DFT results

vdW-DF2 run on fcc Pd finished: longitudinal sound velocity = 3.93 km s⁻¹, speed of sound (shear) = 1.73 km s⁻¹, Debye characteristic temperature = 224 K; vs lab value: longitudinal speed of sound = 4540 m/s, or 4.54 km/s (fcc, 293 K), transverse speed of sound = 1900 m/s, or 1.9 km/s (fcc), Debye temperature = 275 K (fcc, calorimetric, approximate)